Computed values

Crystal; Space group; Case; Theory; Remark; Result
BaLiB3S6; Cc; +3% (001) biaxial strain; PBE; -; "distance from boron to the furthest atom in its first coordination sphere 1.840 Å; relative change in the (001) interplanar spacing -3.287 %"
ordered Sc0.5Ga0.5N; P3m1; +1.5% (11-20) biaxial strain; LDA; doubtful; directionally averaged hole effective mass (harmonic mean) 2.326 m_0